{"compound": "GdYO2", "space_group": "P6_3/mmc", "method": "r2SCAN meta-GGA", "D(E_F) [per eV per atom]": 0.070}
{"compound": "WOs3", "space_group": "P6_3/mmc", "method": "r2SCAN meta-GGA", "average Bader volume per W atom [Å3]": 12.3, "average Bader volume per Os atom [Å3]": 15.2}
{"compound": "Pd6AuSn", "space_group": "C2/m", "method": "r2SCAN meta-GGA", "stiffness matrix element C46 [GPa]": 9.9}
{"compound": "MnPtAl", "space_group": "P6_3/mmc", "method": "r2SCAN meta-GGA", "D(E_F) [per eV per atom]": 0.31}
{"compound": "CeCuInS3", "space_group": "Cmcm", "method": "r2SCAN meta-GGA", "ΔE(VB1–VB2) [eV]": 0.16}
{"compound": "KVOF3", "space_group": "Pnma", "method": "r2SCAN+U shifted to the HSE06 gap", "real part of the refractive index for E ∥ a at 589 nm": 1.52, "n_b(589 nm)": 1.49, "c-axis refractive index at 589 nm": 1.75}
{"compound": "PoCl6F2", "space_group": "P-1", "method": "r2SCAN+rVV10", "conduction-band effective mass [m₀]": 0.83}
{"compound": "Zr2BiSb", "space_group": "P6_3/mmc", "method": "r2SCAN+rVV10", "ω_p [eV]": 2.32, "root-mean-square Fermi velocity [×10⁵ m/s]": 3.75, "resistivity–mean free path product (ρλ) [×10⁻¹⁶ Ω m²]": 36.6, "smallest principal plasma frequency [eV]": 1.91, "ħω_p (max) [eV]": 2.50, "ρλ product along the best axis [×10⁻¹⁶ Ω m²]": 32.4}